First-principles data

compound; space group; case; method; remark; result
Sr2HfS4; Pbam; -; DD-r2SCANH; -; "calculated widest band gap in the vicinity of the Fermi level 2.991 eV; calculated E_LUMO − E_HOMO 2.991 eV"
B2 PdCu; -; point defect Na(Cu), 1 in every 16 substituted; HSEsol; doubtful: the average over energy may be far from the value at the Fermi level itself, and can even change the other way; density of electronic states g(E) within roughly 0.4 eV on either side of the Fermi level 0.293 states/eV per atom
MnAl (manganese aluminum); Pm-3m; point defect Bi(Mn), 1 in every 16 substituted; r2SCAN; -; "cell parameter a 3.071 angstrom; mean dopant–neighbour distance over the 8 closest atoms 2.838 angstrom; volume change per atom 3.987 %"
NbV5CoRh; Pmm2; -; PBEsol; -; "longitudinal wave velocity of the polycrystalline aggregate 6.796 km/s; polycrystalline transverse sound velocity 3.652 km/s; Debye temperature from elastic constants 512.7 K"